Simulation summary

We ran r2SCAN on NiAu4Cu3 (Pmmm) and found that its a-axis length is 3.569 Å, its lattice parameter b is 4.018 Å and its c-axis length is 8.014 Å.

We ran r2SCAN on monoclinic Ga6P4AsSb (Pm) and found that its a-axis length is 6.862 Å, its lattice parameter b is 3.960 Å and its c-axis length is 9.711 Å.